Computed values

At the r2SCAN+rVV10 level, a Br atom (bonded to 2 Ga of the surface) of reacted HBr (split into Br (on Ga) and H (on O)) on clean β-Ga2O3(010) surface (0.73 nm⁻² coverage) (remark: the surface is metastable, as it has a lower form; other products may be lower) shows a shortest Br–Ga_surf bond distance of 2.41 Å, a longest adsorbate–surface Br–Ga bond of 2.57 Å and a Δz above the uppermost heavy atom of the adsorbate-free surface of 1.8 Å.